Simulation summary

crystal & space group & system & experimental value & functional & remark & result \\
\hline
Y$_2$Ni$_5$Si$_2$ & P4/mmm & - & - & SevenNet-l3i5 (machine-learned potential) & - & G$_H$ 30.15 GPa; Young's modulus (Voigt–Reuss–Hill average) 83.41 GPa; elastic constant C$_{11}$ 157.1 GPa; elastic constant C$_{12}$ 85.57 GPa; elastic constant C$_{13}$ 110.3 GPa; elastic constant C$_{33}$ 150.9 GPa \\
wurtzite ZnTe & P63mc & - & ZnTe (F-43m): shear modulus = 23 GPa (polycrystal, 298 K), Young's modulus = 61.1 GPa & WC & - & G$_H$ 23.91 GPa; Young's modulus (Voigt–Reuss–Hill average) 62.02 GPa; elastic constant C$_{11}$ 85.16 GPa; elastic constant C$_{12}$ 37.80 GPa; elastic constant C$_{13}$ 27.74 GPa \\
FeCo2Ga & Fm-3m & - & - & SevenNet-0 (machine-learned potential) & - & G$_H$ 55.74 GPa; Young's modulus (Voigt–Reuss–Hill average) 150.9 GPa; elastic constant C$_{11}$ 210.4 GPa; elastic constant C$_{12}$ 153.0 GPa; elastic constant C$_{44}$ 86.70 GPa; ν$_H$ 0.354 \\
In$_2$Ga$_2$GeO$_8$ & C2/m & - & - & MACE-MPA-0 (machine-learned potential) & - & G$_H$ 55.59 GPa; Young's modulus (Voigt–Reuss–Hill average) 146.4 GPa; ν$_H$ 0.317; longitudinal sound velocity v$_l$ (polycrystalline) 6.072 km/s; aggregate shear-wave velocity V$_S$ 3.146 km/s; elastic-constant Debye temperature T$_D$ 446.4 K \\
FePtAuCu & I-4m2 & - & - & EAM (force field) & - & G$_H$ 49.82 GPa; Young's modulus (Voigt–Reuss–Hill average) 136.7 GPa; elastic constant C$_{11}$ 227.8 GPa; elastic constant C$_{12}$ 162.5 GPa; elastic constant C$_{13}$ 160.2 GPa; elastic constant C$_{33}$ 191.5 GPa \\
FePtPd3Mn3 & Pmm2 & - & - & SevenNet-0 (machine-learned potential) & not the ground state & G$_H$ 47.25 GPa; Young's modulus (Voigt–Reuss–Hill average) 129.4 GPa; ν$_H$ 0.370; longitudinal sound velocity v$_l$ (polycrystalline) 4.556 km/s; aggregate shear-wave velocity V$_S$ 2.072 km/s; elastic-constant Debye temperature T$_D$ 289.5 K \\
ScNiC$_2$ & Amm2 & - & - & MACE-MPA-0 (machine-learned potential) & - & G$_H$ 96.32 GPa; Young's modulus (Voigt–Reuss–Hill average) 241.7 GPa; ν$_H$ 0.255; longitudinal sound velocity v$_l$ (polycrystalline) 7.693 km/s; aggregate shear-wave velocity V$_S$ 4.413 km/s; elastic-constant Debye temperature T$_D$ 662.0 K \\
Ca$_2$MgCo$_2$ & Immm & keeping the Ca$_2$MgRh$_2$ lattice & - & r2SCAN meta-GGA & doubtful & G$_H$ 19.71 GPa; Young's modulus (Voigt–Reuss–Hill average) 51.83 GPa; ν$_H$ 0.314; longitudinal sound velocity v$_l$ (polycrystalline) 4.582 km/s; aggregate shear-wave velocity V$_S$ 2.384 km/s; elastic-constant Debye temperature T$_D$ 286.6 K \\
Sc$_3$Co$_4$Hg & R-3m & - & - & SevenNet-0 (machine-learned potential) & - & G$_H$ 26.84 GPa; Young's modulus (Voigt–Reuss–Hill average) 75.08 GPa; elastic constant C$_{11}$ 165.6 GPa; elastic constant C$_{12}$ 114.3 GPa; elastic constant C$_{13}$ 98.02 GPa; elastic constant C$_{33}$ 160.7 GPa \\
Au$_2$B$_2$S$_2$TeSe & C2 & - & - & GGA-PBEsol & - & G$_H$ 37.27 GPa; Young's modulus (Voigt–Reuss–Hill average) 93.09 GPa; ν$_H$ 0.249; longitudinal sound velocity v$_l$ (polycrystalline) 3.787 km/s; aggregate shear-wave velocity V$_S$ 2.190 km/s \\
CoPt$_{12}$Pd$_3$ & P4/mmm & - & - & MACE-MPA-0 (machine-learned potential) & - & G$_H$ 65.34 GPa; Young's modulus (Voigt–Reuss–Hill average) 179.3 GPa; elastic constant C$_{11}$ 289.9 GPa; elastic constant C$_{12}$ 208.4 GPa; elastic constant C$_{13}$ 205.3 GPa; elastic constant C$_{33}$ 290.7 GPa \\
RbPbP & P6$_3$mc & - & - & PET-MAD-S 1.6+D3(BJ) (machine-learned potential) & - & G$_H$ 16.40 GPa; Young's modulus (Voigt–Reuss–Hill average) 40.87 GPa; elastic constant C$_{11}$ 47.02 GPa; elastic constant C$_{12}$ 17.32 GPa; elastic constant C$_{13}$ 17.41 GPa; elastic constant C$_{33}$ 43.56 GPa \\
NaLuSe2 & R-3m & on the lattice of NaGdSe2 & - & GGA-PBEsol & - & G$_H$ 24.42 GPa; Young's modulus (Voigt–Reuss–Hill average) 58.85 GPa; elastic constant C$_{11}$ 80.35 GPa; elastic constant C$_{12}$ 16.05 GPa; elastic constant C$_{13}$ 15.79 GPa \\
divanadium nitride (V$_2$N) & I4$_1$/amd & - & - & MACE-MPA-0 (machine-learned potential) & - & G$_H$ 62.79 GPa; Young's modulus (Voigt–Reuss–Hill average) 170.1 GPa; elastic constant C$_{11}$ 381.1 GPa; elastic constant C$_{12}$ 180.8 GPa; elastic constant C$_{13}$ 145.5 GPa; elastic constant C$_{33}$ 189.9 GPa \\
RuCoCu$_2$Al$_6$ & P3m1 & - & - & PET-OMat-S (machine-learned potential) & - & G$_H$ 69.14 GPa; Young's modulus (Voigt–Reuss–Hill average) 174.6 GPa; elastic constant C$_{11}$ 206.6 GPa; elastic constant C$_{12}$ 85.08 GPa; elastic constant C$_{13}$ 66.11 GPa; elastic constant C$_{33}$ 255.7 GPa \\
SnZnSSe & P2/m & - & - & MACE-MPA-0 (machine-learned potential) & - & G$_H$ 15.02 GPa; Young's modulus (Voigt–Reuss–Hill average) 41.67 GPa; ν$_H$ 0.387; longitudinal sound velocity v$_l$ (polycrystalline) 3.830 km/s; aggregate shear-wave velocity V$_S$ 1.646 km/s; elastic-constant Debye temperature T$_D$ 197.3 K \\
Ti$_7$Mo & P4/mmm & - & - & PET-OMAD-S (machine-learned potential) & - & G$_H$ 6.72 GPa; Young's modulus (Voigt–Reuss–Hill average) 19.74 GPa; elastic constant C$_{11}$ 113.0 GPa; elastic constant C$_{12}$ 106.2 GPa; elastic constant C$_{13}$ 104.5 GPa; elastic constant C$_{33}$ 109.5 GPa \\
WPd4 & R-3m & - & - & EAM (force field) & - & G$_H$ 38.86 GPa; Young's modulus (Voigt–Reuss–Hill average) 108.2 GPa; elastic constant C$_{11}$ 232.8 GPa; elastic constant C$_{12}$ 138.9 GPa; elastic constant C$_{13}$ 122.1 GPa; elastic constant C$_{33}$ 266.5 GPa \\
Ti$_2$MoCo$_6$Al$_3$ & P4/mmm & - & - & MACE-MPA-0 (machine-learned potential) & - & G$_H$ 77.57 GPa; Young's modulus (Voigt–Reuss–Hill average) 204.2 GPa; elastic constant C$_{11}$ 241.2 GPa; elastic constant C$_{12}$ 138.3 GPa; elastic constant C$_{13}$ 163.1 GPa; elastic constant C$_{33}$ 260.6 GPa \\
HfRh$_3$B & Pm-3m & - & - & r2SCAN meta-GGA & - & G$_H$ 111.5 GPa; Young's modulus (Voigt–Reuss–Hill average) 290.2 GPa; elastic constant C$_{11}$ 436.7 GPa; elastic constant C$_{12}$ 148.3 GPa; elastic constant C$_{44}$ 93.73 GPa; ν$_H$ 0.302 \\
La$_2$PdZnO$_6$ & R-3 & - & - & GGA-PBEsol & - & G$_H$ 51.72 GPa; Young's modulus (Voigt–Reuss–Hill average) 140.7 GPa; elastic constant C$_{11}$ 255.5 GPa; elastic constant C$_{12}$ 145.6 GPa; elastic constant C$_{13}$ 119.3 GPa \\
Co2Pt6Ni & Fmmm & - & - & EAM (force field) & - & G$_H$ 69.80 GPa; Young's modulus (Voigt–Reuss–Hill average) 191.5 GPa; ν$_H$ 0.372; longitudinal sound velocity v$_l$ (polycrystalline) 4.317 km/s; aggregate shear-wave velocity V$_S$ 1.951 km/s; elastic-constant Debye temperature T$_D$ 274.7 K \\
Nb$_8$Mn & I4/mmm & - & - & MACE-MPA-0 (machine-learned potential) & - & G$_H$ 37.17 GPa; Young's modulus (Voigt–Reuss–Hill average) 104.3 GPa; elastic constant C$_{11}$ 291.8 GPa; elastic constant C$_{12}$ 129.6 GPa; elastic constant C$_{13}$ 125.4 GPa; elastic constant C$_{33}$ 269.1 GPa \\
C$_{54}$H$_{58}$Ge$_2$ & P-1 & - & - & PET-OMAD-S+D3(BJ) (machine-learned potential) & doubtful: the cell is unstable against strain in DFT & G$_H$ 4.93 GPa; Young's modulus (Voigt–Reuss–Hill average) 12.78 GPa; ν$_H$ 0.296 \\